Computed values

| Crystal | Case | Functional | Remark | Result |
|---|---|---|---|---|
| bare TiN(100) | tricarbonyl(trimethylenemethane)ruthenium adsorbed on a full inhibitor layer of 3-hexyne (bound by hexyne → C6H9* + ½ H2; 2.8 per nm²), 1.78 nm² cell | rev-vdW-DF2//r2SCAN+rVV10 | not checked against measurements; its electronic state is in doubt | molecular adsorption energy (negative if bound) -0.39 eV |
| Hf0.5Zr0.5O2 in the polar orthorhombic Pca2_1 structure with Al replacing 6.25% and Sc replacing 6.25% of the cations, charge-balanced by vacancies on 3.12% of the O sites | fully relaxed, one Hf14Zr14Al2Sc2O62 SQS, lowest unconstrained polarization switching pathway found for 32 f.u. | HSE06 on r2SCAN+rVV10 geometries | not checked against measurements; a more distorted form of the stress-free polar phase is lower; its saddle is one of uniform reversal | switching barrier 41.6 meV per formula unit |
| gas-phase ion-pair formation e⁻ + SiCl2(OEt) → SiCl2⁻ + OEt⁺ (rearranged) + e⁻ | - | ωB97M-V//ωB97X-D3(BJ) | not checked against measurements | thermochemical threshold energy at 0 K 8.03 eV |
| isolated slab with 6 metal-atom layers built from bulk antipolar Pbca Hf0.5Zr0.5O2 in the (100) orientation | indexing basis (a, b, c) = (10.0, 5.2, 5.1) Å, interleaved Hf and Zr planes, ε_∥ = -3% (biaxial), both faces bare | r2SCAN+rVV10 | not checked against measurements; it may have no barrier to the lower form; only metastable | surface energy (mean of both faces, relative to the equally strained crystal) 2.23 J/m²; energy relative to the bulk monoclinic (P21/c) phase without strain 684.8 meV per cation; energy above the lowest structure found for this film 8 meV per cation; magnitude of the difference between its faces' vacuum levels 0.02 eV |